Simulation summary

| Formula | System | Theory | Remark | Result |
|---|---|---|---|---|
| amorphous multicomponent oxide with In, Ga and Zn cations in a mole ratio of 2:3:1 | O atom (bonded to 2 In and 1 Ga; 3.10 Å from the defect) at interstitial H (charge -1; as a hydroxyl; nearest metals Ga at 2.5 Å, Ga at 2.7 Å, In at 2.8 Å, In at 3.0 Å and Ga at 3.2 Å) | HSE06 on r2SCAN geometries | such values missed their lab check; a learned potential made the glass; it may ionize in a larger cell; metals trap two of the electrons, and in HSE06 such forms are almost never as stable as charge +1 | C_Q (e²qQ/h) of ¹⁷O 4.64 MHz |
| a-InZnO (In:Zn = 5:1) | O atom (bonded to 3 In; 3.91 Å from the defect) at interstitial H (charge -1; as a hydroxyl; nearest metals Zn at 2.4 Å, Zn at 2.5 Å, In at 2.7 Å, In at 2.7 Å and In at 3.5 Å) | DFT-r2SCAN | such values missed their lab check; a learned potential made the glass; it may ionize in a larger cell; metals trap two of the electrons, and in HSE06 such forms are almost never as stable as charge +1; includes a lasting rearrangement of the glass | C_Q (e²qQ/h) of ¹⁷O 5.80 MHz; asymmetry parameter η of the electric field gradient tensor 0.24 |